First-principles data

crystal, space group, system, functional, average outward displacement of the defect's nearest neighbors [angstrom], max. displacement of host atoms [angstrom]
La2Au7Al3, P2/m, "neutral missing gold atom (V_Au) (site 5 of 5), supercell size: 24 atoms", r2SCAN meta-GGA, -0.071, 0.146
Ti5Pt3Ni2Ge5, C2, "neutral missing titanium atom (V_Ti) (site 3 of 3), supercell size: 30 atoms", r2SCAN meta-GGA, -0.018, 0.141